Computed values

We ran DFT (r2SCAN) on a (110) slab of GaAlBi2 (space group I-42d) (6.7 Å thick) and found that its surface energy is 0.46 J/m2. When a (100) slab of SnS (space group I4/m) (16.6 Å thick) is calculated with MS0 (remark: doubtful: it includes the strain energy of another functional's geometry), the surface energy is 0.07 J/m2. We ran HISS on a (10-10) slab of Y2Pt3Cu (space group P63/mmc) (4.7 Å thick) (remark: doubtful: it includes the strain energy of another functional's geometry) and found that its surface energy is 1.59 J/m2. We ran DFT (PBEsol) on a (110) slab of RhAu2Zn3 (space group P4/mmm) (8.6 Å thick) and found that its surface energy is 1.33 J/m2. We ran hybrid DFT (HSE06) on a (10-10) slab of MgAu2Ga (space group P63/mmc) (7.6 Å thick) (remark: doubtful: it includes the strain energy of another functional's geometry) and found that its surface energy is 1.23 J/m2. We ran PET-OMat-S (machine-learned potential) on a (110) slab of PuIn (space group P4/mmm) (6.6 Å thick) and found that its surface energy is 0.86 J/m2. We ran PET-OMAD-S (machine-learned potential) on a (100) slab of Ti3MoGa2 (space group Cmmm) (6.4 Å thick) and found that its surface energy is 2.05 J/m2. We ran MACE-MPA-0 (machine-learned potential) on a (110) slab of MgY2Au (space group P4/mmm) (10.4 Å thick) and found that its surface energy is 0.84 J/m2. We ran DFT (r2SCAN) on a (110) slab of AcOH (space group F-43m) (6.2 Å thick) and found that its surface energy is 0.79 J/m2. We ran DFT (PBEsol) on the (110) surface of Sc4AuGa3 (space group P4/mmm) (9.4 Å film) and found that its surface energy is 1.31 J/m2. We ran r²SCAN+SOC on a (10-10) slab of Ba2Cu6P3 (space group P-62m) (20.0 Å thick) (remark: doubtful: it includes the strain energy of another functional's geometry) and found that its surface energy is 0.64 J/m2. We ran EAM (force field) on a (100) slab of NiFe (space group P4/nmm) (7.3 Å thick) and found that its surface energy is 1.98 J/m2.